Calculated properties

gaseous Zn(SiH3), name: (silyl)zinc | ωB97X-D3(BJ) | Zn–Si interatomic distance 2.486 Å
gaseous Zn(SiMe3)Cl | PBE0-D3(BJ) | R(Zn-Si), central atom-ligand 2.350 Å | R(Zn-Cl), central atom-ligand 2.115 Å | intrinsic atomic orbital (IAO) charge of the central Zn atom 1.03 e | atoms-in-molecules (AIM) charge of the central Zn atom 0.50 e
gaseous Zn(SiMe3)⁺, singlet, cation of: (trimethylsilyl)zinc | ωB97X-D3(BJ) | Zn–Si interatomic distance 2.574 Å